DFT results

According to r2SCAN+rVV10, a free-standing Hf₀.₅Zr₀.₅O₂ slab (parent phase: monoclinic P21/c, orientation: (001), cation layers: 2) (27 Å² in-plane cell with alternate Hf and Zr layers, 2 O replaced by 2 × 2 F at each of the two surfaces) (remark: not checked against measurements; the k-mesh can miss a band edge) has an electron affinity from the bulk band edge for the surface with the higher vacuum level of 5.48 eV and an electron affinity (EA) based on the bulk conduction band edge, on the side where the vacuum level is lower of 5.37 eV.

At the HSE06 level, a substitutional osmium impurity at the silicon site in 4H-SiC (P6₃mc, hexagonal) (at the k site of the Si sublattice, magnetization 1 μB (charge state +1) and 0 μB (charge state 0), metastable geometry in charge state 0) shows a (+/0) donor level above the valence band of 1.11 eV and a (+/0) donor level below the conduction band of 2.03 eV.

According to detailed balance with unit sticking on r2SCAN+rVV10//rev-vdW-DF2, SiH₄ on the Si-terminated PtSi(011) surface (axes b < a < c) (remark: the same calculation in rev-vdW-DF2 missed its lab check on binding energies) has a log10 k_des (s⁻¹) at 200 °C of 11.6, a log10 k_des (s⁻¹) at 300 °C of 11.8 and a log10 k_des (s⁻¹) at 400 °C of 11.9.

According to RPBE//r2SCAN+rVV10, the reaction Ru(acac)2(CO)2 → Ru(acac)(CO)2* + acac* (Ru(acac)2(CO)2 = bis(acetylacetonato)dicarbonylruthenium) on clean (110) facet of W (surface cell area 1.48 nm²) (remark: not checked against measurements) has a ΔE_r for forming the adsorbed products from the non-interacting reactants of -1.43 eV.

At the transition-state theory on r2SCAN+rVV10 level, the reaction OctPO3H2 → C8H18O3P* + H* (by O-H scission; OctPO3H2 = octylphosphonic acid) on bare Ru(0001) (1.57 nm² cell, gas at 10 Pa) (remark: this method missed its lab check on sticking probabilities; crowded by its periodic images) shows an Arrhenius parameter E_a for the rate constant from the adsorbed state at 250 °C of 0.15 eV, a log10 of the attempt frequency for reaction from the adsorbed state in s⁻¹ at 250 °C of 12.9, a log10[k(250 °C)/s⁻¹] for the adsorbed precursor state reacting of 11.4, a log10(k_rev/s⁻¹) at 250 °C of 1.5 and a decadic logarithm of the reaction probability per incident molecule at 250 °C of 0.0.

At the LDA level, the polar Pca2₁ phase of HfO₂ with 6.25 cat.% La and compensating vacancies on 1.56% of O sites ((111) film, -1% biaxial strain, Hf₃₀La₂O₆₃ SQS cell, single domain, axis 1 = long axis, axis 3 ∥ P (fluorite reference)) (remark: not checked against measurements) shows an e33 of -1.66 C/m2, an e31 of -1.09 C/m2, an e32 of -1.41 C/m2, an e15 of -0.16 C/m2 and an e24 of 0.68 C/m2.

At the optB88-vdW//rev-vdW-DF2 level, HCl* → Cl* + H* on Ru/Si-terminated CsCl-type RuSi(110) (remark: the same calculation in rev-vdW-DF2 missed its lab check) shows an activation barrier relative to the adsorbed reactant of 0.08 eV and a transition-state energy referenced to the vapor-phase reactant of -0.17 eV.

At the ωB97X-D3(BJ) level, the product complex of the gas-phase reaction HCl + Si(OH)3(Si(OH)3) → SiH(OH)3 + SiCl(OH)3 (singlet; second reactant: a molecular model of an oxygen vacancy, which is an Si-Si bond; surface modeled: silica) shows a H-Cl internuclear distance for the bond broken in going from reactants to products of 5.11 Å, a Mayer bond index of the H-Cl bond that the reaction cleaves of 0.00, a scissile Si–Si bond distance of 4.38 Å, a Mayer bond order of the breaking Si–Si bond of 0.00, a distance between the H and Si atoms that become bonded in the reaction of 1.48 Å and a H-Si MBO (bond formed on reaction) of 0.96.

At the transition-state theory on r2SCAN+rVV10 level, one HF molecule in hydrogenated amorphous silicon carbonitride (a-SiCN:H, 39 at.% H, Si₃₆N₂₂C₂₈H₅₄ cell) (bottleneck of one cell, d(center–nearest atom) = 1.91 Å in the unperturbed host, guest–host d_min = 1.88 Å for H···H) (remark: not checked against measurements; the glass is a bond-switching model; for the intact gas, which may also react with the glass; uncertain by an order of magnitude or more; a real film may be far more permeable) shows a log₁₀[P/(mol m⁻¹ s⁻¹ Pa⁻¹)] (that cell, dilute gas, 200 °C) of -12.1 and a log₁₀[P/(mol m⁻¹ s⁻¹ Pa⁻¹)] (that cell, dilute gas, 400 °C) of -12.5.

At the RPBE level, Cu self-diffusion along the Σ11 (332)[1-10] symmetric tilt grain boundary in fcc Cu (remark: the same calculation in r2SCAN missed its lab check) shows an activation enthalpy of diffusion in the [11̄0] direction, including any defect formation enthalpy of 0.98 eV, an activation enthalpy of diffusion in the [113̄] direction, including any defect formation enthalpy of 1.23 eV and an activation energy in the easiest direction minus the bulk value of -0.71 eV.

At the ωB97M-V without VV10//ωB97X-D3(BJ) level, gaseous SeMeBr (name: bromo(methyl)selenium) (remark: not checked against measurements) shows an orientationally averaged static electronic polarizability of 9.65 Å^3.

According to HSE06 on r2SCAN geometries (VASP), substitutional Ti on the In site at the (111) intrinsic stacking fault in InAs (F4̄3m, cubic) (charge state +1) (remark: not checked against measurements; uncertain by about 0.005 eV from the potential step across the fault) has a dopant segregation energy at the site closest to the fault plane, taken from the side of the polar fault with the lower dopant energy, negative values meaning segregation is favored of -0.049 eV.

According to r2SCAN+rVV10, an 8-layer stack of BN in Ab Bc Ca Ab Bc Ca Ab Bc stacking (sites lettered from the bottom, anions in capitals) has an a (fixed at the monolayer value) of 2.498 Å, an electrostatic potential of the top vacuum region relative to the bottom one of 866.2 mV and a 2D sheet polarization normal to the plane (positive toward the top) of 7.669 pC/m.

At the PBEsol level, Zn/Ta co-substituted anatase TiO₂ with 1 Zn and 2 Ta on the Ti sublattice per 8 f.u. (most stable ordering identified (Cm), optimized at zero stress) (remark: not checked against measurements) shows a lowest zone-center optical phonon frequency of the 24-atom cell without LO-TO splitting of 48 cm^-1 and a frequency of the hardest optical Γ mode in the 24-atom cell with no LO-TO correction of 881 cm^-1.

At the scalar-relativistic ωB97M-V level, the magnesium–xenon neutral-atom pair in isolation (lowest electronic state found, relative to the separated-atom limit) (remark: not checked against measurements) shows a two-body interaction energy at 1.8 Å separation of 9.609 eV, a two-body interaction energy at 2 Å separation of 5.351 eV, a two-body interaction energy at 2.2 Å separation of 3.102 eV, a two-body interaction energy at 2.4 Å separation of 1.866 eV, a two-body interaction energy at 2.6 Å separation of 1.147 eV and a two-body interaction energy at 2.8 Å separation of 0.705 eV.

According to r2SCAN+rVV10, initially bare bixbyite In2O3(111), after replacing 1.7 O per nm² by 2 F each (1.78 nm² cell) has a back-bond scission count per cell of 0.0.

According to transition-state theory on r2SCAN+rVV10 (no better than guessing on published processes), the initial uptake of tricarbonyl(trimethylenemethane)ruthenium after the inhibitor 1,2,4-triazole (100 Pa; a full layer wherever it stays) on bare (100) face of TiN vs. amorphous SiO₂ with 4.1 OH per nm² (precursor pressure at the surface 10 Pa) (remark: this method missed its lab check on sticking probabilities; first steps on ideal surfaces, not a film's selectivity; one patch of a glass that a learned potential made; the limits are for a further step that takes 1 s or no time; the reference surface relaxed to a lower form; the slab has a lower form; this approach missed its lab check on selectivity; uptake on TiN(100) may be too low) has a lower limit of log10 of the uptake rate on TiN(100) over that on SiO₂ at 250 °C of -5.7, a lower limit of log10 of the uptake rate on TiN(100) over that on SiO₂ at 350 °C of -4.9, an upper end of the estimated range of log10 of the TiN(100)-to-SiO₂ uptake rate ratio at 250 °C of -4.2 and an upper end of the estimated range of log10 of the TiN(100)-to-SiO₂ uptake rate ratio at 350 °C of -1.6.

According to PBEsol, Cr3Si-type AlMo₃ (remark: not checked against measurements) has a ρ₀λ figure of merit in the constant-mean-free-path approximation of 14.6 ×10⁻¹⁶ Ω m².

At the r2SCAN+rVV10 level, the reaction Si-H* + SiH4 → Si-SiH3* + H2 (ligand exchange on a hydrogen-ended surface) on H/Si(100)-(2×1) with one H at each end of every dimer (cell area 1.18 nm²) (remark: its k-points omit Γ, so the gap may be too wide) shows a slab LUMO energy relative to vacuum after the reaction step (any gaseous product removed) of -3.57 eV.

According to a collision-limit estimate on ωB97M(2)//PBE0-D3(BJ) with Lindemann falloff, the gas-phase reaction Si2Cl6 → SiCl2SiCl3 + Cl (remark: not checked against measurements) has a log10(k_max / s⁻¹) at 300 °C in 100 Pa N₂, with k_max an upper bound on the rate constant of -22.9.

At the r2SCAN level, SiGe (F-43m) with Al on 6.25% of the Ge sites (1.5×10²¹ cm⁻³) (ordered alloy, periodic array of neutral dopants, at the undoped r2SCAN lattice, no spin-orbit coupling) (remark: the same calculation in HSE06 missed its lab check) shows a computed ΔE_g on doping (host-like band edges) of -0.073 eV.

At the optB88-vdW//rev-vdW-DF2 level, Sc(C₂H₅)Cl₂* + H* -> ScCl₂* + C₂H₆* on Al/Sc-terminated Al₃Sc (111) (remark: this method puts whole depositions too far uphill) shows a reaction energy with each species adsorbed separately of 0.01 eV.

According to PBEsol, Pca2₁ Hf₀.₅Zr₀.₅O₂ with 6.25% Ge on the cation sites ((111) layer under equibiaxial strain of +1%, one Hf₁₅Zr₁₅Ge₂O₆₄ special quasi-random cell, domain-wall-free polarization reversal through the tetragonal phase) (remark: not checked against measurements; the tetragonal structure is distorted) has a ΔE_sw (switching barrier) of 33.4 meV per formula unit, a relative energy of the reversed state (initial state = 0, dopants not redistributed) of 12.8 meV per formula unit and a half of the polarisation reversal 2P_s along the c-axis of 43.2 μC/cm2.

At the a collision-limit estimate on PBE0-D3(BJ) level, the gas-phase reaction [GaMe2(vinyl)]2 → 2 GaMe2(vinyl) (remark: not checked against measurements) shows a log10 of the upper-bound first-order rate constant (s⁻¹) in the high-pressure limit at 200 °C of 12.9.

According to HSE06 on r2SCAN geometries, an O atom (bonded to 1 Ga and 2 Zn at 1.81 to 1.94 Å) in amorphous InGaZnO4 of low density (5.53 g/cm³) (defect-free, quenched sample 8) (remark: such values missed their lab check; a learned potential made the glass) has a C_Q(¹⁷O) of 4.51 MHz.

According to scalar-relativistic ωB97M-V, an isolated pair of neutral Ti and Tl atoms (lowest electronic state found, classical scattering by the repulsive part of the potential, by centre-of-mass energy) (remark: not checked against measurements) has a transport cross-section σ_tr at E = 100 eV of 4.82 Å², a transport cross-section σ_tr at E = 300 eV of 2.95 Å², a transport cross-section σ_tr at E = 1000 eV of 1.61 Å² and a transport cross-section σ_tr at E = 3000 eV of 0.861 Å².

According to optB88-vdW//r2SCAN+rVV10, the reaction O-H* + MoCl5 → O-MoCl4* + HCl at a full inhibitor layer of (dimethylamino)trimethylsilane (bound by SiMe3(NMe2) + H* → SiC3H9* + C2H7N; 3.9 per nm²), less one molecule per cell, on amorphous Ta2O5 with 4.7 OH per nm² (1.27 nm² cell) (remark: not checked against measurements; from a constrained structure, not a true saddle; one patch of a glass that a learned potential made; the slab has a lower form; the true top may be higher) has a transition-state energy relative to the separated reactants of 0.60 eV, a surface reaction barrier starting from the adsorbed state of 1.28 eV and a shift of the transition-state energy by the inhibitor, inhibited less uninhibited surface, each at its best site of 2.71 eV.

According to r2SCAN, an O atom (bonded to 3 Ga; 3.32 Å from the defect) at an O vacancy holding one H (charge +1; as H on metal; the missing O was bonded to 2 Ga and 1 Zn; nearest metals Ga at 1.8 Å, Zn at 1.9 Å, Ga at 2.6 Å, Ga at 2.7 Å and Ga at 3.7 Å) in amorphous InGaZnO_x (In/Ga/Zn molar ratio 2/1/1) (remark: such values missed their lab check; a learned potential made the glass) has a C_Q(¹⁷O) of 5.90 MHz and a η (EFG) of 0.70.

According to HSE06 ΔSCF, a Si atom (bonded to 4 O at 1.57 to 1.70 Å; 0.1 Å into the amorphous InGaZnO4 from the interface) in a stack of amorphous SiO2 on amorphous InGaZnO4 (remark: atoms' shifts narrowly missed their lab check; one small model of the interface; the frozen core made Si's shifts 12% too large in test molecules; includes this model's interface dipole) has a Si 2p binding energy shift relative to the average inside the amorphous SiO₂ of -0.73 eV.

According to HSE06-D3(BJ)//r2SCAN+rVV10, the reaction Al* + 3 F* + 2 C2H6(g) → Al vacancy + AlF(C2H5)2(g) + 2 HF(g) at a top Al atom (originally bonded to 3 O and 3 F) on fluorinated α-Al₂O₃(0001) with 15.3 F/nm² (1.37 nm² supercell) (remark: r2SCAN+rVV10 missed its lab check on which materials etch) has an energy of the overall reaction per atom removed of 8.35 eV.

According to detailed balance with unit sticking on r2SCAN+rVV10//rev-vdW-DF2, SiHCl3 adsorbed on Si-terminated CoSi2(111) (remark: the same calculation in rev-vdW-DF2 missed its lab check on binding energies) has a log10 k_des (s⁻¹) at 200 °C of 12.2, a log10 k_des (s⁻¹) at 300 °C of 12.7 and a log10 k_des (s⁻¹) at 400 °C of 13.1.

According to rev-vdW-DF2, the band of the Si-H stretch of SiH2 bonded to I and O (2 modes per cell) at the reacting site after the step O-H* + SiH2I2 → O-SiH2I* + HI on a-SiO₂ with 4.1 surface OH sites per nm² (1.5 nm² surface cell) (remark: one small patch, and a learned potential made the glass; the product may have lower forms) has a mean bond length ⟨r⟩ of the stretching bonds of 1.485 Å.